Calculated properties

We ran r²SCAN on V2CuTe2O10 [P-1] and found that its elastic stiffness C45 is 11.9 GPa, its elastic stiffness C46 is 3.4 GPa and its elastic stiffness C56 is 5.8 GPa.
When RhNiYLa [Amm2] is calculated with r²SCAN, the elastic stiffness C11 is 101 GPa, the elastic stiffness C12 is 76.0 GPa, the elastic stiffness C13 is 74.6 GPa, the elastic stiffness C22 is 105 GPa, the elastic stiffness C23 is 51.1 GPa and the elastic stiffness C33 is 102 GPa.
When PtEr [Pnma] is calculated with r²SCAN, the elastic stiffness C11 is 135 GPa, the elastic stiffness C12 is 104 GPa, the elastic stiffness C13 is 82.6 GPa, the elastic stiffness C22 is 171 GPa, the elastic stiffness C23 is 117 GPa and the elastic stiffness C33 is 173 GPa.
When ZnLa2Ge [P21/m] is calculated with r²SCAN, the elastic stiffness C46 is 8.9 GPa.
When Ir4VNb3 [P2/m] is calculated with r²SCAN, the elastic stiffness C44 is 83.0 GPa, the elastic stiffness C55 is 123 GPa, the elastic stiffness C66 is 105 GPa, the elastic stiffness C15 is -0.3 GPa, the elastic stiffness C25 is 28.4 GPa and the elastic stiffness C35 is 10.9 GPa.
When double perovskite NbLuCa2O6 is calculated with r²SCAN, the elastic stiffness C11 is 258 GPa, the elastic stiffness C12 is 118 GPa, the elastic stiffness C13 is 86.5 GPa, the elastic stiffness C22 is 297 GPa, the elastic stiffness C23 is 86.0 GPa and the elastic stiffness C33 is 283 GPa.
When Zn2RuSc3 [P4/mmm] is calculated with r²SCAN, the elastic stiffness C11 is 170 GPa, the elastic stiffness C12 is 70.4 GPa, the elastic stiffness C13 is 71.6 GPa, the elastic stiffness C33 is 126 GPa, the elastic stiffness C44 is 63.3 GPa and the elastic stiffness C66 is 62.5 GPa.
When Zn2Au3Ca2 [C2/m] is calculated with r²SCAN, the elastic stiffness C11 is 92.2 GPa, the elastic stiffness C12 is 58.2 GPa, the elastic stiffness C13 is 51.8 GPa, the elastic stiffness C22 is 97.5 GPa, the elastic stiffness C23 is 60.8 GPa and the elastic stiffness C33 is 107 GPa.
When GaCa3N3 [P63/m] is calculated with r²SCAN, the elastic stiffness C11 is 165 GPa, the elastic stiffness C12 is 45.4 GPa, the elastic stiffness C13 is 51.3 GPa, the elastic stiffness C33 is 160 GPa and the elastic stiffness C44 is 55.3 GPa.
We ran r²SCAN on VLa3PbO8 [Cmcm] and found that its elastic stiffness C44 is 15.8 GPa, its elastic stiffness C55 is 45.9 GPa and its elastic stiffness C66 is 33.6 GPa.
When Ba2MgAu4Ge3 [P-4m2] is calculated with r²SCAN, the elastic stiffness C11 is 111 GPa, the elastic stiffness C12 is 36.6 GPa, the elastic stiffness C13 is 56.8 GPa, the elastic stiffness C33 is 90.7 GPa, the elastic stiffness C44 is 34.9 GPa and the elastic stiffness C66 is 19.7 GPa.
When Rh4MgLa [F-43m] is calculated with r²SCAN, the elastic stiffness C11 is 188 GPa, the elastic stiffness C12 is 132 GPa and the elastic stiffness C44 is 51.4 GPa.
We ran r2SCAN+rVV10 on ScCuSrTe3 [Cmcm] and found that its elastic stiffness C11 is 99.5 GPa, its elastic stiffness C12 is 32.7 GPa, its elastic stiffness C13 is 20.7 GPa, its elastic stiffness C22 is 70.2 GPa, its elastic stiffness C23 is 27.9 GPa and its elastic stiffness C33 is 90.2 GPa.
When Mn4GaAl5 [C2/m] is calculated with r²SCAN, the elastic stiffness C11 is 205 GPa, the elastic stiffness C12 is 34.3 GPa, the elastic stiffness C13 is 42.5 GPa, the elastic stiffness C22 is 170 GPa, the elastic stiffness C23 is 55.0 GPa and the elastic stiffness C33 is 195 GPa.
When Nb3ScMg2N6 [C2/m] is calculated with r²SCAN, the elastic stiffness C44 is 116 GPa, the elastic stiffness C55 is 142 GPa, the elastic stiffness C66 is 168 GPa, the elastic stiffness C15 is -34.9 GPa, the elastic stiffness C25 is 29.9 GPa and the elastic stiffness C35 is -2.5 GPa.
When Fe7As6O24 [P-1] is calculated with r2SCAN+U, the elastic stiffness C45 is -2.3 GPa, the elastic stiffness C46 is -1.1 GPa and the elastic stiffness C56 is 0.9 GPa.
We ran r²SCAN on Zn4Sr3Si2 [C2/m] and found that its elastic stiffness C44 is 39.7 GPa, its elastic stiffness C55 is 20.0 GPa, its elastic stiffness C66 is 39.7 GPa, its elastic stiffness C15 is -16.8 GPa, its elastic stiffness C25 is 6.2 GPa and its elastic stiffness C35 is -10.1 GPa.
When CoP2O7 [P-1] is calculated with r2SCAN+U, the elastic stiffness C45 is 4.6 GPa, the elastic stiffness C46 is 10.4 GPa and the elastic stiffness C56 is -5.5 GPa.
We ran r²SCAN on yttrium(III) sulfide [Pnma] and found that its elastic stiffness C11 is 155 GPa, its elastic stiffness C12 is 48.7 GPa, its elastic stiffness C13 is 65.1 GPa, its elastic stiffness C22 is 165 GPa, its elastic stiffness C23 is 50.5 GPa and its elastic stiffness C33 is 109 GPa.
We ran r²SCAN on monoclinic sodium hexafluoroscandate and found that its elastic stiffness C44 is 25.9 GPa, its elastic stiffness C55 is 21.3 GPa, its elastic stiffness C66 is 28.4 GPa, its elastic stiffness C15 is -1.3 GPa, its elastic stiffness C25 is -0.8 GPa and its elastic stiffness C35 is 5.8 GPa.
When Al2Ga2NiY [Cmcm] is calculated with r²SCAN, the elastic stiffness C11 is 185 GPa, the elastic stiffness C12 is 39.1 GPa, the elastic stiffness C13 is 72.5 GPa, the elastic stiffness C22 is 187 GPa, the elastic stiffness C23 is 63.5 GPa and the elastic stiffness C33 is 145 GPa.
We ran r²SCAN on CuEr2Ge4O12 [P-1] and found that its elastic stiffness C44 is 46.2 GPa, its elastic stiffness C55 is 58.8 GPa, its elastic stiffness C66 is 49.7 GPa, its elastic stiffness C14 is -11.0 GPa, its elastic stiffness C15 is -3.0 GPa and its elastic stiffness C16 is -16.6 GPa.
We ran r²SCAN on Ag2Mo2O11Se2 [C2/c] and found that its elastic stiffness C46 is -2.7 GPa.
When InGaAl2S6 [C2/c] is calculated with r²SCAN, the elastic stiffness C11 is 46.8 GPa, the elastic stiffness C12 is 20.4 GPa, the elastic stiffness C13 is 23.3 GPa, the elastic stiffness C22 is 24.7 GPa, the elastic stiffness C23 is 23.5 GPa and the elastic stiffness C33 is 73.3 GPa.
We ran r²SCAN on BaZnC2O6 [R-3] and found that its elastic stiffness C11 is 175 GPa, its elastic stiffness C12 is 88.1 GPa, its elastic stiffness C13 is 56.3 GPa, its elastic stiffness C33 is 74.0 GPa, its elastic stiffness C44 is 20.1 GPa and its elastic stiffness C14 is 10.6 GPa.
We ran r²SCAN on Pd5CuAg4 [P4/mmm] and found that its elastic stiffness C11 is 210 GPa, its elastic stiffness C12 is 90.9 GPa, its elastic stiffness C13 is 133 GPa, its elastic stiffness C33 is 173 GPa, its elastic stiffness C44 is 70.0 GPa and its elastic stiffness C66 is 30.6 GPa.
When C15H12BrFN2O4 [P1] is calculated with r2SCAN+rVV10, the elastic stiffness C45 is 0.6 GPa, the elastic stiffness C46 is 0.9 GPa and the elastic stiffness C56 is -0.5 GPa.
We ran r2SCAN+rVV10 on C2H16N4O18P2U2 [P-1] and found that its elastic stiffness C24 is 4.7 GPa, its elastic stiffness C25 is 2.3 GPa, its elastic stiffness C26 is 2.7 GPa, its elastic stiffness C34 is 1.7 GPa, its elastic stiffness C35 is -0.5 GPa and its elastic stiffness C36 is -0.2 GPa.
We ran r²SCAN on SnSc2Y [Cmcm] and found that its elastic stiffness C11 is 101 GPa, its elastic stiffness C12 is 36.0 GPa, its elastic stiffness C13 is 50.3 GPa, its elastic stiffness C22 is 136 GPa, its elastic stiffness C23 is 43.0 GPa and its elastic stiffness C33 is 93.3 GPa.
When FeMg30SrO32 [P4/mmm] is calculated with r2SCAN+U, the elastic stiffness C11 is 294 GPa, the elastic stiffness C12 is 91.1 GPa, the elastic stiffness C13 is 95.2 GPa, the elastic stiffness C33 is 303 GPa, the elastic stiffness C44 is 143 GPa and the elastic stiffness C66 is 137 GPa.
We ran r²SCAN on tantalum oxyphosphate [Pnma] and found that its elastic stiffness C11 is 281 GPa, its elastic stiffness C12 is 105 GPa, its elastic stiffness C13 is 129 GPa, its elastic stiffness C22 is 245 GPa, its elastic stiffness C23 is 121 GPa and its elastic stiffness C33 is 224 GPa.
When ordered Sc3SiSe0.5S1.5 [C2/m] is calculated with r²SCAN, the elastic stiffness C44 is 83.0 GPa, the elastic stiffness C55 is 54.0 GPa, the elastic stiffness C66 is 52.1 GPa, the elastic stiffness C15 is 12.7 GPa, the elastic stiffness C25 is -8.2 GPa and the elastic stiffness C35 is -7.4 GPa.